DFT results

r2SCAN+rVV10 gives Zr2Si (I4/mcm) a net magnetic moment of 0.00 μB/atom. r²SCAN gives SnSi<sub>23</sub>O<sub>48</sub> (#5) a net magnetic moment of 0.00 μB/atom. r²SCAN predicts that K2In3Sn2B4N4 (P-6m2) has a net magnetic moment of 0.00 μB/atom. r²SCAN predicts that 3R-NiAgO<sub>2</sub> (remark: the magnetic order is undecided) has a net magnetic moment of 0.25 μB/atom. r²SCAN gives Al<sub>2</sub>Ru<sub>2</sub>Si (#139) a net magnetic moment of 0.00 μB/atom. r²SCAN predicts that ReZnSiO<sub>2</sub>N<sub>2</sub> (#115) has a net magnetic moment of 0.00 μB/atom. r2SCAN+rVV10 gives Mg<sub>4</sub>C<sub>3</sub>N<sub>6</sub>Cl<sub>2</sub> (#164) a net magnetic moment of 0.00 μB/atom. r²SCAN gives NaLa3GeS3 (I4132) a net magnetic moment of 0.00 μB/atom. PBE0 predicts that K2NiF4-type Ca2SiO4 (I4/mmm) has a net magnetic moment of 0.00 μB/atom. r2SCANh gives NbInO<sub>4</sub> (#13) a net magnetic moment of 0.00 μB/atom. r2SCAN+rVV10 gives HgTa2S4 (P2/c) (remark: the magnetic order is undecided) a net magnetic moment of 0.11 μB/atom. HSE predicts that AlGaLiO<sub>2</sub>N (#36) has a net magnetic moment of 0.00 μB/atom. r2SCAN+rVV10 predicts that Hf<sub>3</sub>InS<sub>6</sub> (#148) has a net magnetic moment of 0.00 μB/atom. r²SCAN predicts that AlRe<sub>5</sub>WV<sub>3</sub> (#99) has a net magnetic moment of 0.00 μB/atom. HSE predicts that Ac<sub>3</sub>LaO<sub>4</sub>Te<sub>2</sub> (#12) has a net magnetic moment of 0.00 μB/atom. r²SCAN gives HfY<sub>4</sub>N<sub>5</sub> (#79) a net magnetic moment of 0.00 μB/atom.